Formula & Symmetry & Theory & Magnetic moment [μB per atom] \\
\hline
AuNaF4 & I4/mcm, #140 & HSE06 & 0.00 \\
Sn3SrTe4 & P4/mmm, #123 & r2SCAN+rVV10 & 0.00 \\